DFT results

hybrid DFT (HSE06) gives V_O containing one H in a-InGaZnO4 (mean over 4 sites with 3 In + 1 Ga around the site) (remark: a learned potential made the glass; not checked against measurements; the RPA puts such levels lower in energy; leaves out sites that trap nothing; some of its traps are shallow in r2SCAN, and may ionise in a larger cell) a transition level below conduction band (+1/-1) of -0.99 eV and a transition level below conduction band (+1/-1, after any downhill hop at each charge) of -1.15 eV.